[DFT (LDA)] PdCu5Zn6 (No. 12), indium at the zinc position (next to 6 Cu, 2 Pd and 4 Zn), on 1 of 18 sublattice sites (remark: doubtful: it includes the strain energy of another functional's geometry): substitutional energy = 0.33 eV
[PET-OMat-S (machine-learned potential)] cadmium germanium phosphide chalcopyrite, tantalum at the germanium position, on 1 of 8 sublattice sites: substitutional energy = 0.25 eV
[DFT (PBEsol)] Pd5Cu2Sb (Fmmm), Ga substituting for Sb, 1 in 4: substitutional energy = -0.23 eV
[hybrid DFT (HSE06)] TaSi2 (tantalum disilicide) (No. 153), sodium at the tantalum position, on 1 of 9 sublattice sites: substitutional energy = 4.35 eV
[r2SCAN+rVV10] Al6Ge5 (No. 167), chlorine at the aluminum position, on 1 of 24 sublattice sites: substitutional energy = 0.21 eV
[SOGGA11] ordered Mg0.25Cd0.75Se0.25Te0.75 (No. 38), chlorine at the selenium position, on 1 of 4 sublattice sites (remark: doubtful: it includes the strain energy of another functional's geometry): substitutional energy = 1.00 eV
[MS-PBEl] Hf3ZrCN2 (No. 160), chlorine at the nitrogen position (next to 6 Hf), on 1 of 8 sublattice sites (remark: doubtful: it includes the strain energy of another functional's geometry): substitutional energy = 3.82 eV
[OFR2] LaZnSi (No. 187), silver at the zinc position, on 1 of 8 sublattice sites (remark: doubtful: it includes the strain energy of another functional's geometry): substitutional energy = 0.44 eV
[hybrid DFT (HSE06)] In6NPSb4 (Pmm2), Ge substituting for Sb (site 1 of 2), 1 in 8: substitutional energy = 0.93 eV
[PET-MAD-S 1.6 (machine-learned potential)] La6As2SbBi3 (No. 2), tellurium at the bismuth position (site 2 of 2), on 1 of 9 sublattice sites: substitutional energy = -1.76 eV
[hybrid DFT (HSE06)] Nb5Ru6Pt (No. 12), tantalum at the niobium position (site 3 of 3), on 1 of 10 sublattice sites (remark: doubtful: the cells may differ in a second way, such as a distortion that only some of them made, so their differences needn't come from the stated change): substitutional energy = -0.43 eV
[DFT (PBEsol)] Na3Ca3AlP4 (No. 186), silicon at the phosphorus position (4-fold site), on 1 of 16 sublattice sites: substitutional energy = 2.46 eV
[PET-MAD-S 1.6 (machine-learned potential)] Zr5InPb3 (P63/mcm), Ga substituting for In, 1 in 4: substitutional energy = -0.87 eV
[GAM] HInO2 (No. 198), thallium at the indium position, on 1 of 8 sublattice sites: substitutional energy = 2.26 eV
[DFT (r2SCAN)] In2Si2O7 (indium disilicate) (No. 227), lead at the indium position, on 1 of 8 sublattice sites: substitutional energy = 3.22 eV
[DFT (PBEsol)] ordered LiCl0.75Br0.25 (No. 221), silver at the lithium position (next to 6 Cl), on 1 of 16 sublattice sites: substitutional energy = 3.00 eV